Computed values

Crystal, Symmetry, Case, Functional, Remark, Result, experiment
CsDy(SO4)2, P-3m1, -, DFT-r2SCAN, -, crystallographic density Dx 3.65 g cm⁻³; E_hull (compound itself excluded from the hull) -25 meV per atom, -
C in Al15Ga33N48 at +2% strain, -, -, "VASP (PBEsol, Makov-Payne)", -, depth of the transition level between the +1 and −1 charge states -0.469 eV; correlation energy U of the defect center 1.01 eV, -
BaPtGe, P2_13, -, r²SCAN+rVV10, -, crystallographic density Dx 8.72 g cm⁻³; crystal binding energy relative to isolated atoms 5.15 eV per atom; total density of states (TDOS) at EF 0.20 per eV per atom, -
Pt3Au on Re/Ru(0001) at 120 °C and +1.5% strain, -, -, RPBE, -, lowest ΔE for place exchange with the second layer 0.93 eV, -
C40 VSi2, -, -, DFT-r2SCAN, the magnetic order is undecided, maximum local magnetic moment 0.18 Bohr magnetons; μ0M 0.06 T; Fermi-level spin polarization magnitude 16 %; energy of the lowest non-ferromagnetic order relative to the ferromagnetic state 1 meV per magnetic atom, -
CsCl-type RuSi, Pm-3m, -, DFT-r2SCAN, -, crystallographic density Dx 8.67 g cm⁻³; E_hull (compound itself excluded from the hull) 10 meV per atom; crystal binding energy relative to isolated atoms 6.13 eV per atom; total density of states (TDOS) at EF 0.12 per eV per atom, "density = 8.5 g/cm³ (β, B2)"
LiAlS2, Pna2_1, -, DFT-HSE06, -, theoretical minimum vertical gap between the valence and conduction bands 5.38 eV, -
Sr2PtAg, Amm2, (001) surface, DFT-PBE, -, specific surface energy 0.40 J/m², -